First-principles data

beta-Si3N4 (P63/m), interstitial H, net spin 1 μB at charge 0 and 0 μB at charge -1, in a metastable form at charge 0 | HISS + one-dimensional multiphonon theory with HSE06 coupling (remark: one charge is never the lowest (negative U); from an extrapolated curve; near or past the s-wave limit, so it only shows fast capture; such values missed their lab check badly, and real capture can be far faster) | direct multiphonon capture cross-section at 300 K (hole capture at charge -1): 7e-14 cm²